DFT results

At the r2SCAN meta-GGA level, Ni17CuSn4TeSe3 (P4mm) (remark: the magnetic order is undecided) shows a maximum local moment m_max of 0.25 μB, a saturation magnetization of 0.03 T, an unsigned degree of spin polarisation at EF of 4 % and a min(E_non-FM) − EFM of -1 meV per magnetic atom.